Computed values

Calculations on Pt4Pd5 in I4/mmm, no. 139 with r²SCAN yield a formation energy of 0.01 eV/atom.

With r²SCAN, we obtain for Al5Pd2Ac in Immm, no. 71 a formation energy of -0.73 eV/atom.

With HSE06, we obtain for BaGeO3 in P212121 a formation energy of -2.36 eV/atom.

With r²SCAN, we obtain for Ti32C16N16S in Cm (no spin) a formation energy of -1.41 eV/atom.